Formula, Space group, Case, Theory, Remark, Result, measured
Zr2RhNiCu2In2, "P-4m2, No. 115", "neutral Zr monovacancy, cell size N_atoms = 32", r2SCAN meta-GGA, -, electronic density of states near the Fermi level (within about 0.4 eV) 0.590 states/eV per atom, -
SnGe2SeTe2, Cm, -, DFT (PBEsol), -, unit-cell parameter a 18.28 Å; b-axis length 4.169 Å; c-axis length 4.231 Å; ρ_calc 6.306 g/cm³; average distance from each atom to its closest neighbor 2.795 Å; β (conventional cell) 102.3 deg, -
Cu8Al, -, "(100) film, slab thickness ca. 8 Å, Miller indices {110} in the underlying cubic lattice, Ni substitution at the outermost Cu positions", DFT (PBEsol), -, work function 4.67 eV, -
BiInS3, "Pnma, No. 62", "Cd at the Bi position, sublattice concentration 1/8", DFT-LDA, doubtful: it includes the strain energy of another functional's geometry, ΔE_sub 1.10 eV, -
Al2BAs3, "I-4m2, No. 119", "(1 0 0) surface, 9.4 Å slab", r2SCAN meta-GGA, -, γ_surf 0.80 J/m^2, -
MgLa2Zn, P4/mmm, "Zr substituting for La, 1 in 16", r2SCAN meta-GGA, -, electronic density of states near the Fermi level (within about 0.4 eV) 0.890 states/eV per atom, -
W2B, "I4/mcm, No. 140", -, OFR2, -, electronic density of states near the Fermi level (within about 0.4 eV) 0.535 states/eV per atom, -
Cs2SnCl2I2, "I4/mmm, No. 139", "(1 0 0) surface, 13.8 Å slab", DFT (PBEsol), -, E_vac − E_VBM 4.59 eV, -
Cs2NaFeCl6 double perovskite, -, "(1 1 0) surface, 10.9 Å slab", HISS, -, magnetization M 0.50 μB per atom, -
Sc2ZrNiCu2Al3, Amm2, "neutral Zr-on-Cu antisite, 36-atom cell", r2SCAN meta-GGA, -, average displacement of first-nearest-neighbor atoms away from the defect site 0.090 Å; greatest distance moved by any host atom 0.163 Å, -
Heusler MnFe2Al, Fm-3m, "(110) surface, 6.0 Å film", vdW-DF-cx, not the ground state, electronic density of states near the Fermi level (within about 0.2 eV) 1.653 states/eV per atom; DOS spin polarization near EF 14.25 %; largest atomic spin magnetic moment 1.737 μ_B, -
NaLi3Ca4Tl4Sn4, "P-43m, No. 215", -, PET-MAD-S 1.6 (machine-learned potential), -, cell volume per atom 25.7 Å³ per atom, -
Bi, "P6_3/mmc, No. 194", "(10-10) surface, 9.3 Å slab", PBEsol+D3(BJ), -, work function 3.81 eV, Bi (R-3m): work function = 4.32 eV (mean of literature values)
LaRu2Ge2, "I4/mmm, No. 139", "(1 0 0) surface, 6.4 Å slab", WC, -, electronic density of states near the Fermi level (within about 0.2 eV) 0.801 states/eV per atom, -
KTaO3, Cmmm, "neutral O vacancy (site 2 of 3), 40-atom cell", DFT-LDA, "doubtful: the moment doesn't fit the electron count, so bands are partly filled on this k-mesh", total spin magnetic moment of the cell 1.08 μ_B; largest atomic spin magnetic moment 0.122 μ_B, -
ScTlGeCl6, "P312, No. 149", -, r2SCAN meta-GGA, -, directional harmonic mean hole mass ⟨1/mh*⟩⁻¹ 2.781 m_0, -